DFT results

| crystal | symmetry | case | method | remark | result |
|---|---|---|---|---|---|
| Ir atom dissolved interstitially in amorphous La₂O₃ | - | total charge +1, sample mean over the set of cells | r2SCAN | a learned potential made the glass | Q_Bader(Ir) at the saddle point of the migration path 0.35 e; N↑ − N↓ at the saddle point of migration 0.7 μ_B; distance from Ir to its nearest atom at the transition state of migration 2.02 Å; E_strain of the glass (transition state of migration) 1.08 eV |
| Ir atom dissolved interstitially in amorphous Y₂Si₂O₇ | - | total charge 0, sample mean over the set of cells | r2SCAN | a learned potential made the glass | Q_Bader(Ir) at the initial minimum of the migration path -0.18 e; initial-state total magnetic moment for migration 1 μ_B; NN distance of Ir (initial state, IS, of the migration path) 1.98 Å; strain energy of the glass in the initial state of migration 2.77 eV |
| Ir(111)-(2×2) with 0.25 ML of O in fcc sites | - | surface Ir atom (bonded to 9 Ir, and to F of the adsorbate; 1.3 Å below the adsorbate-free surface's top heavy atom) beside intact adsorbed CF3, θ = 0.98 nm⁻² | r2SCAN on r2SCAN+rVV10 geometries | a bond of the surface opens | ground-state Bader charge of Ir 0.09 e; Bader charge of Ir with the core hole (hole charge included) -0.07 e |
| Ir atom dissolved interstitially in amorphous Ta₃N₅ | - | charge state -1, ground-state site in each structural model, averaged over models | r2SCAN | a learned potential made the glass; charge or spin leaves the guest in some cells | electrons lost by Ir according to Bader charge analysis 0.22 e; total magnetic moment 0.0 μ_B |
| Ti3SiC2 | P63/mmc | Ir on C's site | r2SCAN | - | QTAIM atomic charge q(Ir) -1.64 e; μ(Ir) 0 μ_B; Ω_rel 18.4 Å³; shortest Ir-Ti interatomic distance 2.25 Å; shortest Ir-Si interatomic distance 2.70 Å |
| cobalt silicide CoSi₂ | Fm3̄m | Ir diffusion by exchange with a vacancy, replacing cobalt, with a cobalt-site vacancy as its partner | r2SCAN | - | net Bader charge of the Ir atom in the transition state -2.44 e; transition-state iridium magnetic moment 0 μ_B; V_rel (saddle point) 10.6 Å³; closest Ir-Si contact in the saddle-point configuration 2.38 Å; closest Ir-Co contact in the saddle-point configuration 2.75 Å |
| Ir atom dissolved interstitially in amorphous Zr₂Al₂O₇ | - | total charge 0, sample mean over the set of cells | r2SCAN | a learned potential made the glass | Q_Bader(Ir) at the initial minimum of the migration path -0.04 e; initial-state total magnetic moment for migration 1 μ_B; NN distance of Ir (initial state, IS, of the migration path) 1.98 Å; strain energy of the glass in the initial state of migration 1.94 eV |
| extra Ir atom in organosilicate glass (SiCOH) with one methyl group to each Si | - | charge state 0, ground-state site in each structural model, averaged over models | r2SCAN | the glass is a bond-switching model | electrons lost by Ir according to Bader charge analysis -0.26 e; total magnetic moment 1 μ_B |